Computed values

LuPt2Te6 [P-3m1] | r2SCAN | net moment: 0.00 μB per atom
BaTiO3 (barium metatitanate) [P4mm] | PBEsol | net moment: 0.00 μB per atom
Sc3RhO6 [R3] | r2SCAN+rVV10 | net moment: 0.00 μB per atom
Pt2P3S [P-1] | r2SCAN | net moment: 0.00 μB per atom